According to PET-OMat-S (machine-learned potential), La2Ni2SnSiC2 in P4mm has a bulk elastic modulus of 103 GPa.
At the r2SCAN level, Rb$_2$InBiCl$_6$ (rubidium indium bismuth chloride) in Fm$\bar{3}$m shows a median photon energy of the optical transitions of 3.677 eV.